With DFT-r2SCAN, we obtain for Ta₂GaC MAX phase (P6₃/mmc) a relative increase in electrical resistivity with temperature at 300 K of 0.39 % per K, an electrical resistivity at 77 K of 2.9 μΩ·cm, a resistivity of a 8 nm nanowire along the most favorable of the three axes at 300 K of 25 μΩ·cm, a current-weighted carrier mean free path ℓ (300 K) of 7.3 nm, a Drude relaxation time at 300 K of 10 fs and an electronic part of the thermal conductivity at 300 K derived from the electrical resistivity via the W–F law of 38 W/mK.
Calculations on half-Heusler MgCuSb (F4̄3m) with PBEsol with spin–orbit coupling yield a relative increase in electrical resistivity with temperature at 300 K of 0.36 % per K, an electrical resistivity at 77 K of 3.5 μΩ·cm, a current-weighted carrier mean free path ℓ (300 K) of 23 nm, a Drude relaxation time at 300 K of 32 fs, an electronic part of the thermal conductivity at 300 K derived from the electrical resistivity via the W–F law of 36 W/mK and a ħω_p of 2.7 eV.
Calculations on YRhGa (Pnma) with DFT-r2SCAN yield a relative increase in electrical resistivity with temperature at 300 K of 0.35 % per K, an electrical resistivity at 77 K of 9.2 μΩ·cm, a resistivity of a 8 nm nanowire along the most favorable of the three axes at 300 K of 36 μΩ·cm, a current-weighted carrier mean free path ℓ (300 K) of 3.7 nm, a Drude relaxation time at 300 K of 7.5 fs and an electronic part of the thermal conductivity at 300 K derived from the electrical resistivity via the W–F law of 15 W/mK.
With DFT-r2SCAN, we obtain for TaIrGa (P6̄2m) a relative increase in electrical resistivity with temperature at 300 K of 0.35 % per K, an electrical resistivity at 77 K of 11 μΩ·cm, a resistivity of a 8 nm nanowire along the most favorable of the three axes at 300 K of 47 μΩ·cm, a current-weighted carrier mean free path ℓ (300 K) of 4.3 nm, a Drude relaxation time at 300 K of 7.2 fs and an electronic part of the thermal conductivity at 300 K derived from the electrical resistivity via the W–F law of 11 W/mK.
Calculations on HoCuSb₂ (P4/nmm) with DFT-r2SCAN yield a relative increase in electrical resistivity with temperature at 300 K of 0.35 % per K, an electrical resistivity at 77 K of 4.0 μΩ·cm, a resistivity of a 8 nm nanowire along the most favorable of the three axes at 300 K of 35 μΩ·cm, a current-weighted carrier mean free path ℓ (300 K) of 9.7 nm, a Drude relaxation time at 300 K of 9.2 fs and an electronic part of the thermal conductivity at 300 K derived from the electrical resistivity via the W–F law of 36 W/mK.
With DFT-r2SCAN, we obtain for BaRuIrGe₂ (I4̄m2) a relative increase in electrical resistivity with temperature at 300 K of 0.36 % per K, an electrical resistivity at 77 K of 4.3 μΩ·cm, a resistivity of a 8 nm nanowire along the most favorable of the three axes at 300 K of 25 μΩ·cm, a current-weighted carrier mean free path ℓ (300 K) of 9.4 nm, a Drude relaxation time at 300 K of 16 fs and an electronic part of the thermal conductivity at 300 K derived from the electrical resistivity via the W–F law of 30 W/mK.
Calculations on LiNb₂O₅ (Cmcm) with DFT-r2SCAN yield a relative increase in electrical resistivity with temperature at 300 K of 0.46 % per K, an electrical resistivity at 77 K of 5.5 μΩ·cm, a resistivity of a 8 nm nanowire along the most favorable of the three axes at 300 K of 33 μΩ·cm, a current-weighted carrier mean free path ℓ (300 K) of 6.7 nm, a Drude relaxation time at 300 K of 18 fs and an electronic part of the thermal conductivity at 300 K derived from the electrical resistivity via the W–F law of 9.6 W/mK.
Calculations on LaRu3B2 (P6/mmm) with DFT-r2SCAN yield a relative increase in electrical resistivity with temperature at 300 K of 0.37 % per K, an electrical resistivity at 77 K of 6.2 μΩ·cm, a resistivity of a 8 nm nanowire along the most favorable of the three axes at 300 K of 33 μΩ·cm, a current-weighted carrier mean free path ℓ (300 K) of 3.2 nm, a Drude relaxation time at 300 K of 6.5 fs and an electronic part of the thermal conductivity at 300 K derived from the electrical resistivity via the W–F law of 20 W/mK.
With DFT-r2SCAN, we obtain for PrNiGa (Pnma) a relative increase in electrical resistivity with temperature at 300 K of 0.35 % per K, an electrical resistivity at 77 K of 17 μΩ·cm, a resistivity of a 8 nm nanowire along the most favorable of the three axes at 300 K of 100 μΩ·cm, a current-weighted carrier mean free path ℓ (300 K) of 2.6 nm, a Drude relaxation time at 300 K of 7.3 fs and an electronic part of the thermal conductivity at 300 K derived from the electrical resistivity via the W–F law of 8.5 W/mK.
Calculations on calcium subnitride (R3̄m) with DFT-r2SCAN yield a relative increase in electrical resistivity with temperature at 300 K of 0.41 % per K, an electrical resistivity at 77 K of 0.89 μΩ·cm, a resistivity of a 8 nm nanowire along the most favorable of the three axes at 300 K of 26 μΩ·cm, a current-weighted carrier mean free path ℓ (300 K) of 34 nm, a Drude relaxation time at 300 K of 63 fs and an electronic part of the thermal conductivity at 300 K derived from the electrical resistivity via the W–F law of 74 W/mK.
With DFT-r2SCAN, we obtain for Sr₂Rh₅B₄ (Fmmm) a relative increase in electrical resistivity with temperature at 300 K of 0.42 % per K, an electrical resistivity at 77 K of 4.8 μΩ·cm, a resistivity of a 8 nm nanowire along the most favorable of the three axes at 300 K of 61 μΩ·cm, a current-weighted carrier mean free path ℓ (300 K) of 6.4 nm, a Drude relaxation time at 300 K of 9.8 fs and an electronic part of the thermal conductivity at 300 K derived from the electrical resistivity via the W–F law of 16 W/mK.
With DFT-r2SCAN, we obtain for Y₃MgIn₂ (Cmmm) a relative increase in electrical resistivity with temperature at 300 K of 0.35 % per K, an electrical resistivity at 77 K of 6.2 μΩ·cm, a resistivity of a 8 nm nanowire along the most favorable of the three axes at 300 K of 47 μΩ·cm, a current-weighted carrier mean free path ℓ (300 K) of 7.6 nm, a Drude relaxation time at 300 K of 16 fs and an electronic part of the thermal conductivity at 300 K derived from the electrical resistivity via the W–F law of 22 W/mK.